{"formula": "As-terminated In0.5Ga0.5As(001) capped with Al2O3", "case": "As atom (bonded to 1 O at 2.00 Å, 1 Ga at 2.51 Å and 1 In at 2.70 Å; bonded to the added O; 1.1 Å into the In0.5Ga0.5As from the interface) at an As dangling bond (backed by one Al, one Ga and one In) with added OH (charge 0; 0.6 Å into the In0.5Ga0.5As from the interface) in a stack", "xc": "HSE", "remark": "one small model of the interface; the alloy is an ordered stand-in", "intrinsic-atomic-orbital (IAO) charge of As (ground state) [e]": 0.15}